Task: estimate the GW (G0W0@r2SCAN) result for orthorhombic Na₂CrO₄ (space group Cmcm).
Answer: calculated band gap 5.74 eV

Task: estimate the the study of doping limits (r2SCAN+rVV10, against HSE06's band edges) result for hexagonal Te₂Se (space group P6₃mc).
Answer: p-type doping limit above the valence-band top 0.13 eV

Q: What does DFT (r2SCAN) give for cubic Pd₂ZrGa (space group Fm3̄m)?
A: The formation energy is -0.75 eV per atom.

Task: estimate the r2SCAN+rVV10 result for tetragonal CeScSb (space group I4/mmm).
Answer: largest atomic moment 1.39 μB, magnetisation 0.40 T, size of the spin polarisation at Fermi level 59 % and lead of parallel spins over the best other order 37 meV per magnetic atom

Q: What does DFT (r2SCAN) give for tetragonal Ba₂YMn₃O₈ (space group P4/mmm)?
A: The calculated band gap is 0.00 eV.

In the lab, Sb2Se3 (Pnma) shows a cohesive energy of 2.82 eV per atom (heats of formation). In the lab, Sb2Se3 (orthorhombic, Pnma) shows a density of 5.81 g/cm³ (298 K).
Q: What does r2SCAN+rVV10 give for rhombohedral Sb₂Se₃ (space group R3̄m)?
A: The density is 5.87 g/cm³, the energy above competing phases is 17 meV/atom and the cohesive energy is 3.01 eV/atom.

Task: estimate the r2SCAN+rVV10 result for tetragonal Y₂BiO (space group P4/nmm).
Answer: formation energy -2.18 eV per atom

Task: estimate the hybrid DFT (HSE06) result for Gd2GeB2O8 (space group Pbcn).
Answer: calculated band gap 6.67 eV

Task: estimate the r2SCAN+rVV10 result for monoclinic CsTe₄ (space group P2₁/c).
Answer: magnetic moment 0.00 μB per atom

Task: estimate the DFT (r2SCAN) result for a (210)-oriented orthorhombic ZnSnN₂ surface (space group Pna2₁).
Answer: surface energy 1.68 J/m²

Task: estimate the r2SCAN, against HSE06's band edges result for a carbon substitutional on nitrogen (CN) in alpha-Si₃N₄.
Answer: defect's donor level, below the conduction-band bottom 4.85 eV, defect's deepest level, from the nearer band edge 2.72 eV, defect's acceptor level, above the valence-band top 2.72 eV, defect's classical barrier to capture 2.04 eV and peak energy of the acceptor's emission 2.59 eV

Q: What does QSGW with the vertex give for AlGeO3 (space group P-31m)?
A: The band gap by QSGW with the vertex is 7.08 eV and the least direct gap by QSGW with the vertex is 7.08 eV.